Calculated properties

| Compound | Space group | System | Theory | Remark | Result |
|---|---|---|---|---|---|
| WCo8 | I4/mmm | - | DFT-PBEsol | - | a-axis length 7.446 Å; lattice parameter c 3.497 Å; density 11.22 g cm⁻³; nearest-neighbor distance averaged over all atoms 2.426 Å; shortest interatomic distance 2.415 Å |
| In3BAs2Sb2 | Cm | - | DFT-PBEsol | without LO-TO splitting | ω_max(Γ) 576 1/cm |
| TiSn4Se10 | C2/m | sheet, 1 layer | r2SCAN+D3(BJ) | - | valence band maximum below the vacuum level 6.1 eV |
| SrCaBi2O6 | R3 | - | MVS | doubtful | mh* (harmonic average over directions) 1.197 m_e |
| Y3Cu2Ga7 | C2/m | Zn_Ga (7-fold site), 1 in every 21 substituted | DFT-r2SCAN | - | a-axis length 9.383 Å; cell length b 5.407 Å; lattice parameter c 8.937 Å; average nearest-neighbor distance at the 7-coordinate dopant site 2.624 Å; lattice volume change on a per-atom basis -0.098 % |
| MgMnCu2S4(1 0 0) | I-42m | d_slab = 13.3 Å | r2SCAN+rVV10 | doubtful: it includes the strain energy of another functional's geometry | surface energy 0.9 J m-2 |
| GeSi5 | P63mc | Vac_Si^{×} (site 4 of 5), supercell size: 48 atoms, chemical potential limit: Ge-rich | SCAN | doubtful: it includes the strain energy of another functional's geometry | E_f 3.1 eV |
| Cd2ZnWO6 | P21/c | In_Zn, 1 in every 4 substituted | DFT-HSE06 | - | substitutional energy 1.2 eV |
| CaCuBi(0 1 0) | Pnma | d_slab = 11.5 Å | HISS | - | conduction band minimum below the vacuum level 3.4 eV |
| Rh3Pt | P63/mmc | - | optB86b-vdW | - | DOS within ~0.4 eV of EF 1.815 states/eV per atom |
| Cd7Se3Te4 | P1 | As_Te (site 2 of 4), 1 in every 8 substituted | DFT-HSE06 | doubtful: it includes the strain energy of another functional's geometry | substitutional energy 1.9 eV |
| TaRuGe(11-20) | P-6m2 | d_slab = 8.5 Å | DFT-PBEsol | - | DOS within ~0.2 eV of EF 0.957 states/eV per atom |
| Ta8Ir | I4/mmm | Ir_Ta^{×} (14-fold site), supercell size: 27 atoms, chemical potential limit: Ta-rich | DFT-HSE06 | doubtful: it includes the strain energy of another functional's geometry | E_f 1.3 eV |
| Cs2CdAsH(1 0 0) | P21/m | d_slab = 7.2 Å | DFT-r2SCAN | - | valence band maximum below the vacuum level 2.2 eV |
| CsCrTe2 | R3m | Vac_Cs^{×}, cell size N_atoms = 28 | PBEsol+U | doubtful: the moment doesn't fit the electron count, so bands are partly filled on this k-mesh | calculated largest energy gap near the Fermi level 0.225 eV; calculated energy gap between occupied and unoccupied states 0.000 eV |
| Ni4Al(0 0 1) | I4/m | d_slab = 7.1 Å | HISS | - | calculated bandgap energy 0.0 eV |